{"compound": "In4As2NP", "space_group": "Cm", "system": "uniaxial strain ε = +1% along [001]", "method": "HSE06 hybrid DFT", "volume [Å³/atom]": 24.1}